[r²SCAN+rVV10] hydroxylated wurtzite ZnO(0001), with 5.6 bridging OH per nm², surface Zn atom (bonded to 3 O, and to O of the adsorbate; 1.2 Å below the adsorbate-free surface's top heavy atom) beside the adsorbed product of the step O-InMe(dmp)* + H2O → O-In(OH)(dmp)* + CH4 (earlier: InMe2(dmp) binds at O-H and loses Me as CH4; dmp = 3-dimethylaminopropyl), coverage 0.92 per nm² (remark: the slab has an unscreened polarization field; the product may have lower forms): shortest bond length Zn-O = 1.98 Å, longest bond length Zn-O = 2.02 Å, bond length Zn-O (to the adsorbate) = 2.02 Å